First-principles data

Formula, Space group, System, Functional, Net magnetic moment [μB/atom]
CrIr3, Pm-3m, +3% uniaxial strain along [111], SCAN, 0.4